DFT results

Formula  Space group  Case  Theory  Remark  Electron effective mass m* [m₀]
Ta2O5  Pmmn  -1% biaxial strain in the (100) plane  r²SCAN+D3(BJ)  doubtful: the cell's symmetry or starting geometry may have kept it from a lower structure  0.44
W2SeTe3  P-6m2  P3m1 order with 0% unlike pairs  rev-vdW-DF2  -  0.45
AlCuO$_{2}$  Pna2$_{1}$, No. 33  -  PW91  -  0.61
Na2TaNbO6  R3  -  PBEsol  -  0.61
TiHfSrBaO$_{6}$  Pmmm, No. 47  (100) plane strained biaxially by +1%  r2SCAN  -  0.73
ZnMgO$_{2}$  Cm, No. 8  uniaxially strained by +3% along [010]  BLYP  -  0.27
Zn$_{5}$Se$_{2}$Te$_{3}$  R3m, No. 160  -  PBEsol  -  0.07
Pd$_{2}$AuAgLi$_{2}$O$_{4}$  Pmm2, No. 25  (100) plane strained biaxially by +2%  PW91  doubtful: the gap is so narrow that the bands may be inverted  0.73
Ca2ZrTiO6  P4mm  -  PBEsol  -  0.75
SnSiO4  F-43m  -  PBE+D3  -  0.45
calcite-type GaBO$_{3}$  -  uniaxially strained by -1.5% along [1$\bar{1}$00]  LDA  -  0.63
Y$_{2}$InSc$_{2}$N$_{5}$  Immm, No. 71  -  PBEsol  -  0.29